Calculated properties

When CH2C(C)O adsorbed on Mo(321) is calculated with optB88-vdW//rev-vdW-DF2 (remark: the same calculation in rev-vdW-DF2 missed its lab check), the ΔE<sub>f</sub> (vs. CH<sub>4</sub>(g), H<sub>2</sub>O(g), H<sub>2</sub>(g)) is 1.69 eV.
When CH<sub>3</sub>C(C)C adsorbed on the Ru(0001) surface is calculated with r²SCAN+rVV10//rev-vdW-DF2 (remark: the same calculation in rev-vdW-DF2 missed its lab check), the E<sub>form</sub> using CH<sub>4</sub> gas and H<sub>2</sub> gas as references is 3.98 eV.
We ran DD-PBE0 on a substitutional nitrogen impurity (N_O) in low-density (4.75 g cm⁻³) amorphous InGaZnO<sub>4</sub> (at an O site originally bonded to Ga at 1.81 Å, In at 2.05 Å, In at 2.21 Å, Fermi level at the conduction band minimum, against ½N2 and ½O2) (remark: a learned potential made the glass; not checked against measurements, and a related check on crystals missed; one site in one model; may include the glass's own relaxation) and found that its defect formation energy, q = +1 is 6.81 eV and its defect formation energy, q = -1 is 3.12 eV.
We ran r²SCAN+rVV10//rev-vdW-DF2 on CH<sub>2</sub>CNCH adsorbed on the Ir(111) surface (remark: the same calculation in rev-vdW-DF2 missed its lab check) and found that its ΔE<sub>f</sub> (vs. CH<sub>4</sub>(g), NH<sub>3</sub>(g), H<sub>2</sub>(g)) is 3.91 eV.
We ran optB88-vdW//rev-vdW-DF2 on CHCCHC adsorbed on the Rh(111) surface (remark: the same calculation in rev-vdW-DF2 missed its lab check) and found that its E<sub>form</sub> using CH<sub>4</sub> gas and H<sub>2</sub> gas as references is 4.55 eV.